When La2Al2O2Se3S (space group Pmc21) is calculated with DFT-LDA (remark: doubtful: it includes the strain energy of another functional's geometry), the enthalpy of formation is -2.29 eV atom⁻¹.

When CuNbF6 (space group #225) is calculated with SevenNet-l3i5+D3(BJ) (machine-learned potential), the enthalpy of formation is -2.48 eV atom⁻¹.

When Rb6Au2IBr3 (space group C2) is calculated with GGA-PBEsol, the enthalpy of formation is -1.21 eV atom⁻¹.

When Ti3MoGe2 (space group #123) is calculated with r²SCAN, the enthalpy of formation is -0.44 eV atom⁻¹.

We ran DFT-LDA on HfVS4 (space group P2/m) (remark: doubtful: it includes the strain energy of another functional's geometry) and found that its enthalpy of formation is -1.25 eV atom⁻¹.

We ran BEEF-vdW on Rb2MoF4Br2 (space group #139) and found that its enthalpy of formation is -2.33 eV atom⁻¹.

We ran WC on Al2TeSSe (space group Cc) (remark: doubtful: it includes the strain energy of another functional's geometry) and found that its enthalpy of formation is -0.73 eV atom⁻¹.

When HfTiNi2W2 (space group Imm2) is calculated with r2SCAN+rVV10, the enthalpy of formation is -0.06 eV atom⁻¹.

When ZrRhPtPd (space group #47) is calculated with GGA-PBEsol, the enthalpy of formation is -0.89 eV atom⁻¹.

We ran AM05 on ScTi2Ga4 (space group #139) and found that its enthalpy of formation is -0.58 eV atom⁻¹.

We ran MS0 on Mg4ZnO5 (space group #166) (remark: doubtful: it includes the strain energy of another functional's geometry) and found that its enthalpy of formation is -2.61 eV atom⁻¹.

We ran DFT-LDA on titanium sesquisulfide (space group #12) (remark: doubtful: it includes the strain energy of another functional's geometry) and found that its enthalpy of formation is -1.64 eV atom⁻¹.

When LiHBrI (space group #6) is calculated with r²SCAN, the enthalpy of formation is -0.86 eV atom⁻¹.

When VTaC (space group #160) is calculated with GGA-PBEsol, the enthalpy of formation is -0.47 eV atom⁻¹.

We ran PET-OMAD-S (machine-learned potential) on Nb2W2CN3 (space group Pmm2) and found that its enthalpy of formation is -0.64 eV atom⁻¹.

We ran DFT-LDA on MgV4GaC2 (space group #187) and found that its enthalpy of formation is -0.44 eV atom⁻¹.

When MgAg3B (space group #194) is calculated with PET-OMAD-S (machine-learned potential), the enthalpy of formation is 0.23 eV atom⁻¹.

When Cd3ZnHgSe4Te (space group #8) is calculated with vdW-DF3-opt1 (remark: doubtful: it includes the strain energy of another functional's geometry), the enthalpy of formation is -0.44 eV atom⁻¹.

We ran vdW-DF on Ca2MgNAs (space group #123) and found that its enthalpy of formation is -1.19 eV atom⁻¹.

We ran optB88-vdW on CdHgS2 (space group I-42d) and found that its enthalpy of formation is -0.51 eV atom⁻¹.

We ran r²SCAN on Hf4AlC2As (space group #187) and found that its enthalpy of formation is -0.95 eV atom⁻¹.

We ran r²SCAN on Ga2AlNSb2 (space group P3m1) and found that its enthalpy of formation is 0.13 eV atom⁻¹.

We ran PET-OMat-S+D3(BJ) (machine-learned potential) on LuScIn2N4 (space group #166) and found that its enthalpy of formation is -0.99 eV atom⁻¹.

We ran r²SCAN on Mg8SeTe7 (space group #156) and found that its enthalpy of formation is -1.10 eV atom⁻¹.